First-principles data

1. MoOCl₄* → MoOCl₃* + Cl* on Mo(321) with 7.2 × 10¹⁴ Cl atoms/cm² present beforehand, periodic surface cell of 1.11 square nanometres: RPBE//rev-vdW-DF2 (remark: the saddle has no imaginary mode on a rigid slab; the layer rearranges into a higher form than its reference, and a lower one may exist; any barrier to entering the layer is left out) Ea,app (from the gas-phase reactant) 0.70 eV
2. the reaction CH3CH(CH3)OH* → CH3CH(CH3)O* + H* on Ir(111) precovered with 1.9 (EtCp) per nm², 1.61 nm² cell: rev-vdW-DF2 (remark: this method missed its lab check on clean surfaces' barriers; any barrier to entering the layer is left out) Ea,app (from the gas-phase reactant) -0.18 eV
3. reaction Rh(cod)(Cp)* → Rh(cod)* + (Cp)* on Rh(111) precovered with 7.6 O per nm², 1.57 nm² cell, cod: 1,5-cyclooctadiene: r2SCAN+rVV10//rev-vdW-DF2 (remark: the same calculation in rev-vdW-DF2 missed its lab check on clean surfaces' barriers; the layer has a lower arrangement that the search missed; the energy of spin polarization is rev-vdW-DF2's; the search may have missed a lower arrangement of the layer; the path may rise further; any barrier to entering the layer is left out; only an estimate, as no saddle converged; the slab's lower magnetic state isn't used) Ea,app (from the gas-phase reactant) -0.61 eV
4. H-transfer step AlH₃(N(CH₃)₃)* → AlH₂(N(CH₃)₃)* + H* on Ru(0001) carrying 11.8 preadsorbed F per nm², periodic surface cell of 1.02 square nanometres: r2SCAN+rVV10//rev-vdW-DF2 (remark: the same calculation in rev-vdW-DF2 missed its lab check on clean surfaces' barriers; the saddle has no imaginary mode on a rigid slab; any barrier to entering the layer is left out; the saddle is mainly another motion than the bond's breaking) Ea,app (from the gas-phase reactant) -4.27 eV